According to HLE17, Se substituting for Cl (site 2 of 3) in YBiCl6 in C2 (1 in 24) has a total spin moment ms of the cell of 1.007 μ_B and a largest on-site spin moment of 0.608 μ_B.